Calculated properties

Formula  Space group  Theory  Result
Au1 Ba1 Bi1 Sr1  F$\bar{4}$3m  r²SCAN+rVV10 and r²SCAN  C11 75.0 GPa; C12 19.2 GPa; C44 13.8 GPa
Ni1 O9 S3  Cc  r²SCAN+U and HSE06  C44 17.0 GPa; C55 23.1 GPa; C66 7.0 GPa; C15 -1.6 GPa; C25 -3.2 GPa; C35 6.7 GPa
CdZnGe2As4  I-4  r²SCAN  C16 -0.1 GPa
Ag2 Hg1 S3 Se1 Si1  Cm  r²SCAN  C44 21.1 GPa; C55 16.8 GPa; C66 10.1 GPa; C15 0.8 GPa; C25 2.0 GPa; C35 1.7 GPa
Ag1 In5 Se8  P$\bar{4}$2m  r²SCAN+rVV10 and r²SCAN  C11 49.2 GPa; C12 34.6 GPa; C13 25.3 GPa; C33 41.2 GPa; C44 19.0 GPa; C66 29.2 GPa
Al5 P3 Se3  Pmm2  r²SCAN  C44 40.3 GPa; C55 48.8 GPa; C66 17.4 GPa
BaLaAlO4  P212121  r²SCAN  C11 202 GPa; C12 60.5 GPa; C13 71.7 GPa; C22 193 GPa; C23 80.4 GPa; C33 198 GPa
Cu2 Ga2 Se1 Te3  C2  r²SCAN+rVV10 and r²SCAN  C11 99.1 GPa; C12 48.5 GPa; C13 35.7 GPa; C22 85.5 GPa; C23 49.2 GPa; C33 98.3 GPa